Computed values

Calculations on trigonal TiCuAgF<sub>8</sub> (space group P3m1, no. 156) with mBEEF (remark: doubtful: the cell and its end members may not have kept one structure) yield a TiAg<sub>2</sub>F<sub>8</sub>–TiCu<sub>2</sub>F<sub>8</sub> mixing energy (P-3m1 endmembers as reference) of 13.93 meV atom⁻¹.